Computed values

Experimentally, MgSiO3 (R-3) has a formation enthalpy of -1486.6 kJ/mol, or -3.0815 eV/atom (ilmenite, 298 K).
Q: What does DFT-r2SCAN give for akimotoite (MgSiO3) in R-3?
A: The formation energy is -3.01 eV per atom.

Q: What does PET-OMat-S (machine-learned potential) give for CsSnIBr2 in P4/mmm?
A: The formation energy is -1.27 eV per atom.